MgZnO₂ (Pmc2₁) with 6.25% In substitution for Zn (1.3×10²¹ cm⁻³), ordered alloy, periodic array of neutral dopants, at the undoped r2SCAN lattice, no spin-orbit coupling / LAK on r2SCAN geometries (remark: not checked against measurements) / height of the Fermi level above the conduction band bottom 0.989 eV
InGaZnO₄ (space group R3m) with 6.25% Tl substitution on the Zn sublattice (7.7×10²⁰ cm⁻³), crystal with Ga and Zn in separate layers, periodic array of neutral dopants, at the undoped r2SCAN lattice, no spin-orbit coupling / r2SCAN (remark: not checked against measurements) / penetration of the Fermi level into the conduction band of the impurity-free host with as many electrons in a uniform positive background 1.003 eV
Br_Se-doped wurtzite CdSe (P63mc, 6.25% of Se sites, 1.1×10²¹ cm⁻³), periodic array of neutral dopants, at the undoped r2SCAN+rVV10 lattice, no spin-orbit coupling / r2SCAN (remark: not checked against measurements) / Fermi energy referenced to the CBM (RBA, dopant-free host, same electron density) 1.498 eV / g(E_F) of the undoped host in the rigid-band model at equal electron concentration 2.2e+21 per eV per cm³
F-43m CdTe containing 2.3×10²⁰ cm⁻³ of Br_Te defects (1.56% of Te sites), periodic array of neutral dopants, at the undoped r2SCAN+rVV10 lattice, no spin-orbit coupling / LAK on r2SCAN geometries (remark: not checked against measurements) / height of the Fermi level above the conduction band bottom 0.712 eV